Computed values

ωB97X-D3(BJ) predicts that the transition state of the gas-phase ligand exchange SiH(CH3)3 + Al(CH3)3 → Si(CH3)4 + AlH(CH3)2 (singlet path) has a length of the forming Al–H bond of 1.65 Å and a Mayer bond order of the forming Al-H bond of 0.45.

r²SCAN+rVV10 predicts that Ga-substitutional Bi in freestanding ML GaS has a q at EF = E_VBM + Eg/2 of 0.00 e.

RPBE on r²SCAN geometries gives one impact of a neutral 8 eV He atom on bare W(100) (incident along the normal, on a line that passes 1.45 Å from W at the top and 1.70 Å from W at the top, slab at 0 K, at the moment of the greatest force on the projectile) (remark: not checked against measurements; one trajectory, not a mean) a system potential energy measured from that of the unperturbed target and the free projectile of 6.70 eV.

r²SCAN on r²SCAN+rVV10 geometries gives a surface O atom (bonded to 3 Ti, and to Ga of the adsorbate; level with the adsorbate-free surface's top heavy atom) beside intact adsorbed GaEt3 on (111) surface of TiN with a full oxygen overlayer where the next nitrogen layer would lie and hydrogen on every third oxygen atom (coverage 1.08 × 10¹⁴ cm⁻²) (remark: an idealized termination) a ground-state partial charge on O from Bader analysis of -1.29 e and a QTAIM charge of O in the presence of the core hole, including the hole's charge of -0.85 e.

LDA predicts that perovskite-structured SrTiO3 ((111)-oriented film under +1% biaxial strain, space group Cc) (remark: not checked against measurements) has a calculated bandgap energy of 2.0 eV.

rev-vdW-DF2 predicts that PH3(ads) → PH2(ads) + H(ads) on Si-terminated NiSi2(111) has a dTS(P-H), breaking bond of 1.67 Å, an abs(ν_imag) at the TS, rigid slab of 927 cm^-1, a net Bader charge on the adsorbate in the activated complex of -0.27 e and a ZPVE correction to the forward barrier height of -0.12 eV.

DD-PBE0 on HSE06 geometries gives N(i) in β-Ga2O3 (C2/m) (charge 0, spin 1/2, about C1 symmetry, nucleus: O with 3 Ga at 1.83 to 1.95 Å, 2.74 Å from the atom with the most spin) an a_iso(¹⁷O) of -8.37 MHz, an anisotropic ¹⁷O hyperfine coupling constant b (A∥ = a + 2b) of -2.18 MHz, a ¹⁷O CQ of 6.64 MHz and a spin-up minus spin-down electron count in the atom's Voronoi cell of 0.012 electrons.

rev-vdW-DF2//r²SCAN+rVV10 predicts that the etch step (*Si)2SiCl2 + HCl(g) → (*Si)SiCl3 + *SiH (HCl breaking the Si-Si back bond; once the site has reacted with 1 HCl) on Cl-terminated Si(111) with one Cl per top-layer Si atom (surface area of 1.15 nm² per cell) (remark: r2SCAN+rVV10 missed its lab check on barriers; includes the strain of a crowded layer) has an activation barrier relative to the adsorbed state of 2.54 eV, a transition-state energy vs. reactants at infinite separation of 2.39 eV, a backward reaction barrier of 2.24 eV and an overall activation energy, taken as the largest climb from any state to a later one of 2.54 eV.

HSE06 predicts that Si on Zn's site next to a vacancy of Zn in wurtzite ZnO (P63mc) (charge +1, spin 1/2, about C1 symmetry, nucleus: Zn with 4 O at 1.94 to 2.00 Å, 2.0 Å from the atom with the most spin, the higher in isotropic coupling's size of 2 such) has an eQV_zz/h (⁶⁷Zn) of 16.7 MHz, an asymmetry parameter η of 0.36, a spin-up minus spin-down electron count in the atom's Voronoi cell of 0.006 electrons, a site-projected net spin of s character (PAW sphere) of -0.005 electrons, a p contribution to the site's PAW-sphere spin magnetisation of -0.006 electrons and a d-orbital spin population in the atom's PAW sphere of 0.016 electrons.

r2SCAN gives an In atom (bonded to 5 O; 2.71 Å from the defect) at interstitial H (charge +1; as a hydroxyl; nearest metals In at 2.5 Å, Zn at 2.5 Å, In at 2.7 Å, In at 2.7 Å and Zn at 2.7 Å) in amorphous indium gallium zinc oxide with an atomic ratio of In:Ga:Zn = 1:1:2 (remark: such values missed their lab check, which had only other elements; a learned potential made the glass) a nuclear quadrupole interaction constant C_Q(¹¹⁵In) of 191 MHz and an electric field gradient asymmetry parameter of 0.81.

HSE06 on r²SCAN geometries predicts that the (111) extrinsic stacking fault in zinc selenide ZnSe (F-43m) (remark: not checked against measurements) has a planar fault energy of 12.8 mJ/m².

harmonic transition-state theory on RPBE//rev-vdW-DF2 predicts that the reaction SiHN(CH3)2* → N(CH3)2* + SiH* on Co/Si-terminated CoSi(100) has a log10 of the forward rate constant in s⁻¹ at 200 °C of 4.7, a log10 of the forward rate constant in s⁻¹ at 300 °C of 6.3, a log10 of the forward rate constant in s⁻¹ at 400 °C of 7.3 and a common logarithm of the rate constant of the back reaction in s⁻¹ per site, at 300 °C and unit coverages of 6.4.